First-principles data

At the r2SCAN+D3(BJ)-ATM level, Zn2PBr (space group I-42d) shows a total (electronic + ionic) dielectric constant of 12.1.

According to SCAN0, trigonal CsNaZrF6 (space group P312, no. 149) has a calculated energy band gap of 10.19 eV.

According to GGA-PBEsol, Sc2HfAu (space group P4/mmm) has an incompressibility of 91 GPa.

At the GGA-PBEsol level, orthorhombic KNa2H3 (space group Immm, no. 71) shows an average electron effective mass of 0.74 mₑ.

At the WC level, orthorhombic PbSiO4 (space group C222_1, no. 20) (remark: doubtful: it includes the strain energy of another functional's geometry) shows a formation energy per atom of -1.64 eV/atom.

At the r²SCAN level, monoclinic CdMg2Te3 (space group Cc, no. 9) shows a Mg–neighbour distance averaged over the 4 closest atoms of 2.798 Å.

At the r²SCAN level, tetragonal KAlSiO4 (space group I-4, no. 82) shows a hole effective mass (harmonic mean over directions) of 2.421 mₑ.

According to HSE, NaIBr6 (space group R-3) has a calculated smallest valence-to-conduction band gap at the same k-point of 2.776 eV, a Voigt–Reuss–Hill shear modulus of 3.92 GPa, a modulus of elasticity (Hill average) of 10.21 GPa, an elastic modulus C11 of 13.44 GPa, an elastic modulus C12 of 4.57 GPa and an elastic modulus C13 of 5.95 GPa.

At the BEEF-vdW level, cubic RbTcF6 (space group Fm-3m, no. 225) (+3% biaxial strain in the (110) plane) shows an average volume per atom of 27.4 A^3/atom.

At the optB88-vdW level, hexagonal Hf4InB2P (space group P-6m2, no. 187) shows a near-Fermi-level density of states (DOS, window half-width ≈ 0.2 eV) of 0.522 states/eV per atom.

According to GAM, orthorhombic HfZr2GeO8 (space group Cmm2, no. 35) (remark: doubtful: it includes the strain energy of another functional's geometry) has a formation energy per atom of -2.55 eV/atom.

According to PET-OMAD-S (machine-learned potential), tetragonal InAl2P3 (space group I-4m2, no. 119) (at 6 GPa) has an average volume per atom of 20.5 A^3/atom.

At the r²SCAN level, monoclinic LaScO3 (space group P2_1/m, no. 11) shows a frequency of the lowest Γ-point optical mode (negative values denote imaginary frequencies) of 103.5 1/cm.

According to GW (G0W0 from PBE), monoclinic Be2Zn2Te3Se (space group Pm, no. 6) has a calculated energy band gap of 2.43 eV.

At the CHGNet 0.3.0 (machine-learned potential) level, monoclinic CdNb2O6 (space group C2/m, no. 12) (remark: without LO-TO splitting) shows an ω_max(Γ) of 828 1/cm.

At the r²SCAN level, MgHg2Cd2S5 (space group Imm2) shows an average volume per atom of 25.1 A^3/atom.

According to r²SCAN, Rb2SeBr4I2 (space group C2/m) (remark: doubtful) has a hole effective mass (harmonic mean over directions) of 1.130 mₑ.

At the PBEsol on HSE06 bands + spin-orbit coupling level, zinc-blende BeTe shows an electron mobility averaged over all directions at 300 K of 381.4 cm²/Vs and an orientation-averaged mobility of holes at 300 K of 505.1 cm²/Vs. As measured, BeTe (F-43m) has a hole mobility of 20 cm²/(V s) (zincblende, 298 K).

At the r2SCAN+rVV10+SOC level, tetragonal LaAuZn2Ga (space group I4mm, no. 107) shows a formation energy per atom of -0.61 eV/atom.

At the MACE-MPA-0 (machine-learned potential) level, tetragonal Sr2PtZnN (space group P4/mmm, no. 123) shows an elastic modulus C44 of 20.86 GPa, a Poisson's ratio from the Hill-averaged bulk and shear moduli of 0.287, a longitudinal wave velocity of the polycrystalline aggregate of 3.522 km s⁻¹, a polycrystalline transverse sound velocity of 1.926 km s⁻¹ and an elastic Debye temperature θD of 224.3 K.

At the PET-OMAD-S (machine-learned potential) level, orthorhombic Al2NP (space group Pmn2_1, no. 31) shows an elastic Debye temperature θD of 597.4 K.

According to GGA-PBEsol, orthorhombic HfGe2 (space group Cmcm, no. 63) (+0.75% biaxial strain in the (001) plane) has a near-Fermi-level density of states (DOS, window half-width ≈ 0.2 eV) of 0.269 states/eV per atom, a strain energy Es of 1.193 meV atom⁻¹ and an average of the two in-plane principal stresses (tension taken as positive) of 1.460 GPa.

At the PET-OMat-S (machine-learned potential) level, tetragonal Ti2IrNiCu2Al2 (space group P-4m2, no. 115) shows a frequency of the lowest Γ-point optical mode (negative values denote imaginary frequencies) of 73.45 1/cm.

At the HSE12s level, NbMnRuIr (space group F-43m) shows an average volume per atom of 15.0 A^3/atom.